Computed values

PBEsol on HSE06 geometries predicts that Li on Mg's site next to N on O's site in MgO (Fm-3m) (charge 0, spin 1, about C2v symmetry, nucleus: Mg with 5 O at 2.03 to 2.12 Å and 1 N at 2.19 Å, 2.19 Å from the atom with the most spin, mean of 4 alike) (remark: the sign means little, as η is near 1) has a quadrupole coupling eQVzz/h of ²⁵Mg of 0.03 MHz.